First-principles data

rVV10 gives rhombohedral Sb2Te3 (R-3m) (+1.2% shear strain between [11-20] and [0001]) a softest optical mode frequency at q = 0 (negative if unstable) of 44.34 1/cm.
GGA-PBEsol predicts that Li1 Mg1 O4 V1 (No. 63) has a softest optical mode frequency at q = 0 (negative if unstable) of 110.2 1/cm.
EAM (force field) gives Ag1 Au1 Pt2 Zr8 (No. 139) (-0.8% isotropic strain within the (100) plane) a softest optical mode frequency at q = 0 (negative if unstable) of 49.92 1/cm.
PET-OMAD-S+D3(BJ) (machine-learned potential) predicts that Al1 Ga1 In1 P3 (No. 8) has a softest optical mode frequency at q = 0 (negative if unstable) of 71.26 1/cm, an average lattice thermal conductivity at 300 K of 27.67 W/mK and an orientation-averaged phonon thermal conductivity at 300 K for isotopically pure material of 27.89 W/mK.
MACE-MPA-0+D3(BJ) (machine-learned potential) gives La2Hf2O7 (lanthanum hafnium oxide) (No. 12) a softest optical mode frequency at q = 0 (negative if unstable) of 67.20 1/cm.
r²SCAN+D3(BJ) gives CdPSeS2 (C2/m) a softest optical mode frequency at q = 0 (negative if unstable) of 26.15 1/cm.
EAM (force field) predicts that Ag4 Al3 (No. 71) (+1% isotropic strain within the (001) plane) (remark: doubtful: it relaxed to a cell whose proportions differ from the given one's by over 8%) has a softest optical mode frequency at q = 0 (negative if unstable) of 33.14 1/cm.
r²SCAN gives B4P2AsSb (P-4m2) a softest optical mode frequency at q = 0 (negative if unstable) of 132.1 1/cm.
GGA-PBEsol gives η-AuSn4 (No. 68) (+1.6% strain along the [001] axis, no transverse cell relaxation) a softest optical mode frequency at q = 0 (negative if unstable) of 30.39 1/cm.
MACE-MPA-0 (machine-learned potential) gives Cl5 Cs2 I1 Sn2 (No. 38) (+1% isotropic strain within the (001) plane) a softest optical mode frequency at q = 0 (negative if unstable) of -96.42 1/cm.
r²SCAN+rVV10 gives Mo3 Te8 W1 (No. 44) ((010) plane strained biaxially by +3%, remaining dimensions unchanged) a softest optical mode frequency at q = 0 (negative if unstable) of 20.13 1/cm.
rVV10 predicts that TiPt2S2Se4 (P3m1) has a softest optical mode frequency at q = 0 (negative if unstable) of 26.78 1/cm.
HSE gives BaSnF6 (Fm-3m) (+0.8% biaxial strain in the (001) plane) a softest optical mode frequency at q = 0 (negative if unstable) of 31.80 1/cm.
GGA-PBEsol gives As1 Cd1 P3 Sn2 Zn1 (No. 1) (-1% isotropic strain within the (001) plane) a softest optical mode frequency at q = 0 (negative if unstable) of 59.77 1/cm.
vdW-DF gives Al1 Cu2 Pt1 (No. 123) a softest optical mode frequency at q = 0 (negative if unstable) of 100.3 1/cm.
GGA-PBEsol gives Al1 C2 V4 Zn1 (No. 187) a softest optical mode frequency at q = 0 (negative if unstable) of 96.79 1/cm, an ab-plane electron-phonon resistivity at 300 K of 32.19 μΩ·cm, a ρ_ph(300 K) along c of 80.53 μΩ·cm, an electron-phonon mass enhancement parameter λ of 0.328 and a mean free path l_e of conduction electrons at 300 K of 5.049 nm.